Calculated properties

compound; space group; functional; formation energy from the elements [eV/atom]
CoTi(PO₄)₂; P1̄; r2SCAN+U; -2.52
Y₂Zn₁₅Al₂; R3̄m; DFT (r2SCAN); -0.28
HfTi₄Nb; P2₁/m; DFT (r2SCAN); 0.07
Ca₃Fe₂(SeO₃)₆; R3̄c; r2SCAN+U; -1.70
Sc2ZrO; Cmmm; DFT (r2SCAN); -1.52
Ba₄AsNI₂; P2/m; r2SCAN+rVV10; -1.47
Mn2Ir; Cmcm; DFT (r2SCAN); -0.41
FrTlBr₂; R3̄m; r2SCAN+rVV10; -1.42
As₅Se₈; F4̄3m; r2SCAN+rVV10; -0.04
Pd₃PtZn₄; Pmmm; DFT (r2SCAN); -0.60
K₂TlPuCl₆; P2₁/c; r2SCAN+U; -2.12
FeCrIrO₆; P3̄1c; r2SCAN+U; -1.45
Ba₅Se₄Br; Immm; r2SCAN+rVV10; -2.31
C₈H₂₄Br₃N₄O₄Pd; C2; r2SCAN+rVV10; -0.42
KBa₂P; R3m; r2SCAN+rVV10; -0.76
Sc₂Co₃Ru; R3̄m; DFT (r2SCAN); -0.32